Q: What does r2SCAN+rVV10 with HSE06 band edges give for Fm-3m NaBr(100) on R-3m RbTmO2(0001) (remark: 4f levels left out)?
A: The valence band lineup (NaBr measured from RbTmO$_{2}$) is -4.52 eV and the conduction band lineup (NaBr measured from RbTmO$_{2}$) is -4.30 eV.

Task: estimate the r2SCAN+rVV10 result for α-Ti$_{3}$SiC$_{2}$ (0001)/6H SiC (0001)B (remark: this method failed a lab check: work of separation).
Answer: work per unit area to separate the interface into two free surfaces 6.17 J/m2

Task: estimate the r2SCAN+rVV10 with HSE06 band edges result for cubic CaS (100) covered by NaCl-type HoAs (100), lattice match 2 (remark: this method failed a lab check: a barrier's change between two metals on one substrate; 4f levels left out).
Answer: electron injection barrier 1.60 eV and hole injection barrier 1.80 eV

Task: estimate the r2SCAN+rVV10 result for Fd-3m ZnGa2O4(110) on C2/m BaBiO3(10-1).
Answer: work per unit area to separate the interface into two free surfaces 1.79 J/m2, shortest interfacial contact distance 1.88 angstrom and interface dipole (ID) 1.21 eV

Task: estimate the r2SCAN+rVV10 result for Mo0.25W0.75S2 on HfSe2.
Answer: interfacial binding energy (E$_{b}$) 15.6 meV/Å^2, vertical distance between the layers 3.44 angstrom and interfacial dipole shift -0.0243 eV

Task: estimate the r2SCAN+rVV10 result for cubic CoSi$_{2}$ (111)/chalcopyrite MgGeP$_{2}$ (110).
Answer: shortest interfacial contact distance 2.31 angstrom and interface dipole (ID) 0.544 eV

Task: estimate the r2SCAN+rVV10 result for P63/mmc C(0001) on Fm-3m CrN(100) (remark: this method failed a lab check: work of separation).
Answer: work per unit area to separate the interface into two free surfaces 0.526 J/m2

Task: estimate the r2SCAN+rVV10 with HSE06 band edges result for orthorhombic BeSiN$_{2}$ (010) covered by cubic V$_{3}$Sb (100) (remark: this method failed a lab check: a barrier's change between two metals on one substrate).
Answer: electron injection barrier 3.35 eV and hole injection barrier 3.15 eV

Task: estimate the r2SCAN+rVV10 result for trigonal GeO$_{2}$ (10$\bar{1}$0)/tetragonal Ca$_{3}$BN$_{3}$ (110).
Answer: shortest interfacial contact distance 1.49 angstrom and interface dipole (ID) 1.95 eV

Q: What does r2SCAN+rVV10 with HSE06 band edges give for the Cu$_{3}$Au (111)–1L PtSe$_{2}$ interface (remark: this method failed a lab check: a barrier's change between two contacts, against spectra)?
A: The electron injection barrier is 0.837 eV and the hole injection barrier is 0.904 eV.

Task: estimate the r2SCAN+rVV10 result for orthorhombic K$_{2}$Se$_{3}$ (110)/orthorhombic GeS (100).
Answer: work per unit area to separate the interface into two free surfaces 0.274 J/m2, shortest interfacial contact distance 3.00 angstrom and interface dipole (ID) -0.630 eV

Q: What does r2SCAN+rVV10 with HSE06 band edges give for P-3m1 La2O2Se(0001) on P41212 SiO2(001)?
A: The valence band lineup (La$_{2}$O$_{2}$Se measured from SiO$_{2}$) is 3.30 eV and the conduction band lineup (La$_{2}$O$_{2}$Se measured from SiO$_{2}$) is -0.993 eV.

Q: What does r2SCAN give for the Gd-Os compound Gd$_{3}$Os in Pnma?
A: The shear modulus G is 26 GPa and the E is 68 GPa.

Task: estimate the r2SCAN+rVV10 result for trigonal BeF$_{2}$ (10$\bar{1}$1)/cubic SrS (100).
Answer: work per unit area to separate the interface into two free surfaces 0.670 J/m2, shortest interfacial contact distance 2.10 angstrom and interface dipole (ID) 1.30 eV

Q: What does r2SCAN+rVV10 give for the La (001)–rock salt-type TiC (001) interface?
A: The reversible work per unit area to separate the interface into two free surfaces is 2.22 J/m2, the work of adhesion W$_{ad}$ (at most 2γ_metal) is 1.68 J/m2, the Young's contact angle is 0 ° and the interface distance d$_{int}$ is 2.42 angstrom.

Q: What does r2SCAN+rVV10 give for MoSi2-type TaNi$_{2}$ (001)/tetragonal ZrO$_{2}$ (001) (remark: this method failed a lab check: work of separation)?
A: The work per unit area to separate the interface into two free surfaces is 1.61 J/m2.

Task: estimate the r2SCAN+rVV10 with HSE06 band edges result for hexagonal NaO (10$\bar{1}$0) grown on pyrochlore La$_{2}$Zr$_{2}$O$_{7}$ (110).
Answer: valence band lineup (NaO measured from La$_{2}$Zr$_{2}$O$_{7}$) 0.391 eV and conduction band lineup (NaO measured from La$_{2}$Zr$_{2}$O$_{7}$) -1.18 eV

Q: What does r2SCAN give for a-Sc$_{0.8}$Al$_{0.2}$O$_{1.5}$/4H-SiC (remark: a learned potential made the glass)?
A: The insulator density is 3.49 g/cc and the high-frequency dielectric constant of the insulator is 3.84.

Task: estimate the r2SCAN+rVV10 result for monoclinic TaTe$_{2}$ (20$\bar{1}$)/monoclinic In$_{2}$Ge$_{2}$O$_{7}$ (110).
Answer: shortest interfacial contact distance 3.01 angstrom and interface dipole (ID) -0.789 eV

Q: What does r2SCAN+rVV10 give for rhombohedral Sb (0001)/cubic TiC (100)?
A: The work per unit area to separate the interface into two free surfaces is 0.593 J/m2, the shortest interfacial contact distance is 2.30 angstrom and the work function of Sb minus that of TiC is -0.436 eV.

Q: What does r2SCAN+rVV10 give for monoclinic TaSb$_{2}$ (001)/orthorhombic AlInN$_{2}$ (110) [wurtzite (10-10)] (remark: this method failed a lab check: work of separation)?
A: The work per unit area to separate the interface into two free surfaces is 2.42 J/m2.

Task: estimate the r2SCAN+rVV10 result for triclinic Ca$_{2}$V$_{2}$O$_{7}$ (001)/orthorhombic BaB$_{2}$Se$_{6}$ (001).
Answer: work per unit area to separate the interface into two free surfaces 0.394 J/m2, shortest interfacial contact distance 2.71 angstrom and interface dipole (ID) -0.900 eV

Q: What does r2SCAN+rVV10 give for the W (110)–In$_{2}$O$_{3}$ (110) (bixbyite type) interface (remark: this method failed a lab check: a work of adhesion's change between two substrates)?
A: The reversible work per unit area to separate the interface into two free surfaces is 2.49 J/m2, the work of adhesion W$_{ad}$ (at most 2γ_metal) is 2.49 J/m2 and the Young's contact angle is 111 °.

Q: What does r2SCAN+rVV10 give for tetragonal Mo$_{5}$Si$_{3}$ (110)/orthorhombic Ag$_{2}$BaSnS$_{4}$ (001)?
A: The shortest interfacial contact distance is 2.33 angstrom and the interface dipole (ID) is -0.0564 eV.

Q: What does HSE06 with spin–orbit coupling give for In$_{x}$Ga$_{1-x}$As (x = 0.5)/Zn$_{x}$Cd$_{1-x}$Se (x = 0.5) on a (110) InP substrate?
A: The valence band lineup (In$_{0.5}$Ga$_{0.5}$As measured from Zn$_{0.5}$Cd$_{0.5}$Se) is 0.922 eV, the calculated band gap E$_{g}$ of In$_{0.5}$Ga$_{0.5}$As is 0.644 eV and the calculated band gap E$_{g}$ of Zn$_{0.5}$Cd$_{0.5}$Se is 1.75 eV.

Q: What does r2SCAN+rVV10 with HSE06 band edges give for tetragonal InGaSb$_{2}$ (112) [zincblende (110)] grown on tetragonal ZnF$_{2}$ (100)?
A: The valence band lineup (InGaSb$_{2}$ measured from ZnF$_{2}$) is 5.06 eV and the conduction band lineup (InGaSb$_{2}$ measured from ZnF$_{2}$) is -0.985 eV.

Q: What does r2SCAN+rVV10 give for orthorhombic Sn$_{2}$S$_{3}$ (101)/monoclinic HfSe$_{3}$ (001)?
A: The work per unit area to separate the interface into two free surfaces is 0.159 J/m2, the shortest interfacial contact distance is 3.56 angstrom and the interface dipole (ID) is -0.213 eV.

Q: What does r2SCAN+rVV10 give for rock-salt KH (100)/cubic GaAs (100)?
A: The work per unit area to separate the interface into two free surfaces is 0.721 J/m2, the shortest interfacial contact distance is 1.76 angstrom and the interface dipole (ID) is -2.51 eV.

Q: What does r2SCAN+rVV10 with HSE06 band edges give for cubic GaAs (100) covered by orthorhombic YGe$_{3}$ (010), lattice match 2 (remark: this method failed a lab check: a barrier's change between two metals on one substrate)?
A: The electron injection barrier is 0.686 eV and the hole injection barrier is 0.620 eV.

Task: estimate the r2SCAN+rVV10 result for hexagonal WSe$_{2}$ (0001)/tetragonal CuInSe$_{2}$ (101).
Answer: work per unit area to separate the interface into two free surfaces 0.221 J/m2, shortest interfacial contact distance 3.43 angstrom and interface dipole (ID) -0.0457 eV

Q: What does r2SCAN+rVV10 with HSE06 band edges give for tetragonal AgAlS$_{2}$ (101) grown on orthorhombic PbZrO$_{3}$ (001)?
A: The valence band lineup (AgAlS$_{2}$ measured from PbZrO$_{3}$) is 1.07 eV and the conduction band lineup (AgAlS$_{2}$ measured from PbZrO$_{3}$) is 0.732 eV.

Q: What does r2SCAN with HSE06 band edges give for Sb/Si (111)?
A: The electron injection barrier is 0.353 eV and the hole injection barrier is 0.766 eV.
As measured, Sb on Si has a Schottky barrier for electrons of 0.3 eV (100 to 200 K, n-type, polycrystalline contact, (111) and (100) faces, C-V) and a Schottky barrier for holes of 0.6 eV ((111) face, p-type Si, core-level photoemission).